Calculated properties

## ordered Ga0.5Al0.25In0.25As0.75Sb0.25 [Cm], +2% biaxial strain in the (100) plane, other dimensions held
GGA-PBEsol results
strain-induced change in total energy: 8.964 meV/atom
mean in-plane stress σ_∥ (positive = tensile): 2.680 GPa

## monoclinic Ba2BiTaO6, +3% biaxial strain in the (100) plane, other dimensions held
LDA results
strain-induced change in total energy: 28.64 meV/atom
mean in-plane stress σ_∥ (positive = tensile): 9.254 GPa

## CsTlCu2Br3Cl [P1], -1.2% biaxial strain in the (001) plane
GGA-PBEsol results
strain-induced change in total energy: 0.539 meV/atom
mean in-plane stress σ_∥ (positive = tensile): -0.215 GPa

## ordered ZnS0.5Te0.5 [R3m], +1.8% shear strain between [0001] and [1-100]
GGA-PBEsol results
strain-induced change in total energy: 0.562 meV/atom
σ_shear: 0.429 GPa